bare TiN(100), reaction Ru(EtCp)(dmpd) → Ru(EtCp)* + dmpd* (Ru(EtCp)(dmpd) = (2,4-dimethylpentadienyl)(ethylcyclopentadienyl)ruthenium) at a full inhibitor layer of acetic acid (bound by AcOH → C2H3O2* + ½ H2; 5.6 per nm²), less one molecule per cell,, 1.78 nm² cell, gas at 10 Pa
functional: transition-state theory on rev-vdW-DF2//r²SCAN+rVV10
remark: not checked against measurements; from a constrained structure, not a true saddle; with estimated vibrations
Arrhenius activation energy of the reaction from the adsorbed state (250 °C): 3.33 eV
log10 of the rate constant of the reaction from the adsorbed state in s⁻¹ (250 °C): -18.5
log10 of the reaction probability per collision (250 °C): -28.8

nitrogen on the oxygen site with added hydrogen near the interface of a-HfO₂ on a-InGaZn₄O₇, 2.7 Å from interface 1 on the amorphous InGaZn₄O₇ side
functional: hybrid DFT (HSE06)
remark: one site in one model; a metastable level; the passivant doesn't stay bonded at the defect; includes a wider rearrangement of the stack; its depth differs with its charge; this method missed its lab check
transition level above valence band of amorphous InGaZn4O7 (+2/+1): 1.20 eV

amorphous oxide with a metal composition of In:Ga:Zn = 5:1:3, Zn atom (bonded to 4 O; to 5 O without the defect; 2.18 Å from the defect) at an O vacancy holding two H (charge 0; as two H on metals; the missing O was bonded to 2 In and 1 Zn; nearest metals In at 2.1 Å, In at 2.1 Å, Zn at 2.2 Å, In at 3.2 Å and Zn at 3.2 Å)
functional: HSE06 on r²SCAN geometries
remark: such values missed their lab check; a learned potential made the glass
quadrupole coupling C_Q of ⁶⁷Zn: -25.7 MHz

F-covered amorphous SiO₂ (4.1 F atoms/nm²), reaction Si* + F* + Hhfac(g) → Si(hfac)* + HF(g) at a top Si atom (originally bonded to 3 O and 1 F), in-plane supercell area: 1.45 nm2
functional: ωB97M-V//r²SCAN+rVV10
remark: not checked against measurements; one patch of a glass that a learned potential made
reaction energy of the ligand's uptake: 0.57 eV